DFT results

Formula & Space group & Case & Theory & Remark & Result \\
\hline
cubic NNb & - & at 9 GPa & DFT-PBE & - & density of states at the Fermi level 0.420 states/eV per atom; mean Fermi velocity 9.048 10⁵ m/s \\
CoNiSi & F$\bar{4}$3m & on the lattice of PtNiSi & PW91 & - & density of states at the Fermi level 1.992 states/eV per atom; mean Fermi velocity 1.487 10⁵ m/s; spin polarisation near the Fermi level -73.06 %; largest spin moment on one atom 1.405 μB \\
AlTiW & P$\bar{6}$m2 & at 7.5 GPa & DFT-PBEsol & - & density of states at the Fermi level 0.438 states/eV per atom; mean Fermi velocity 5.222 10⁵ m/s \\
Si4Ge3C & P-43m & -1.5% uniaxial strain along [111], other dimensions held & DFT-PBEsol & - & density of states at the Fermi level 0.056 states/eV per atom \\
Cs2AuSbCl6 & P4/mmm & at 3 GPa & DFT-PBEsol & doubtful & density of states at the Fermi level 0.133 states/eV per atom \\
CCr$_{2}$MoN$_{2}$ & Amm2 & - & DFT-PBEsol & - & density of states at the Fermi level 0.576 states/eV per atom \\
Pb2HfNbO6 & P4/mmm & +1% uniaxial strain along [001], other dimensions held & DFT-PBEsol & - & density of states at the Fermi level 0.407 states/eV per atom; energy relative to the unstrained cell 1.286 meV/atom; uniaxial stress, positive in tension 3.166 GPa \\
BCoN$_{2}$ & P$\bar{6}$m2 & on the lattice of FeBN2 & WC & - & density of states at the Fermi level 0.393 states/eV per atom; mean Fermi velocity 5.596 10⁵ m/s \\
Mg2BiSbN4 & I-4m2 & - & DFT-PBEsol & - & density of states at the Fermi level 0.180 states/eV per atom \\
delta-WN & P-6m2 & - & PW91 & - & density of states at the Fermi level 0.526 states/eV per atom; mean Fermi velocity 6.928 10⁵ m/s \\
PtNi3Ge4 & Pm & +1.5% biaxial strain in the (001) plane & DFT-PBE & - & density of states at the Fermi level 0.325 states/eV per atom; energy relative to the unstrained cell 3.911 meV/atom; mean in-plane stress, positive in tension 2.921 GPa \\
Pb2BiVO6 & P4/mmm & - & DFT-r2SCAN & not the ground state & density of states at the Fermi level 0.056 states/eV per atom; spin polarisation near the Fermi level 19.58 %; largest spin moment on one atom 0.776 μB \\